DFT results

Calculations on a substitutional Be impurity at the Ga site adjacent to a substitutional In impurity at the Ga site in monoclinic Ga<sub>2</sub>O<sub>3</sub> (charge 0, spin 1/2, on the Ga site with 4 O at a mean 1.84 Å and the Ga site with 6 O at a mean 2.00 Å, about C1 symmetry, nucleus: In with 6 O at 2.06 to 2.22 Å, part of the defect, 2.22 Å from the atom with the most spin) with HSE06 hybrid DFT (remark: the isotropic part lacks core polarization) yield a ¹¹⁵In isotropic hyperfine constant of -76.9 MHz and a ¹¹⁵In dipolar hyperfine coupling T (A∥ = A<sub>iso</sub> + 2T) of -2.99 MHz. With PBEsol on HSE06 geometries, we obtain for C on O's site next to interstitial H in bixbyite In2O3 (Ia-3) (charge 0, spin 1/2, about C1 symmetry, nucleus: In with 5 O at 2.14 to 2.22 Å and 1 C at 2.40 Å, 2.4 Å from the atom with the most spin) (remark: this charge is never the stable one; the isotropic part lacks core polarization) a ¹¹⁵In isotropic hyperfine constant of -20.2 MHz and a ¹¹⁵In dipolar hyperfine coupling T (A∥ = A<sub>iso</sub> + 2T) of 7.54 MHz.